formula	symmetry	system	theory	result
Hf₃W₂NiCu₃	I4mm	-	r2SCAN meta-GGA	mean formation energy of a set of vacancies 2.06 eV
NaReN2	P63/mmc	-	HSE06 hybrid DFT	calculated lowest direct bandgap 2.62 eV; calculated band-gap energy (incl. SOC) 0.66 eV
TiWFe₄Al₂	I4₁/amd	-	HSE06 hybrid DFT	HSE06 bulk modulus 245 GPa; elastic shear modulus μ at the HSE06 level 184 GPa; E (HSE06) 441 GPa
AgCd2AlS4	I-42m	(102) surface	r2SCAN meta-GGA	surface energy 0.53 J/m^2
Co3SeS5	P21	double counting: fixed, kelvin: 600	r2SCAN+DMFT at 600 K with a fixed double counting, paramagnetic	PM-state E_gap (DMFT) 0.0 eV
LiYMg₆	P4̄3m	-	r2SCAN meta-GGA	V/N 23.9 Å³ per atom
Sm₂ReBC	Pnma	-	r2SCAN meta-GGA	bulk modulus B 98 GPa
CaCdPd₂Sn₄O₁₂	Pmmm	(021) slab	r2SCAN+rVV10	surface energy 1.27 J/m^2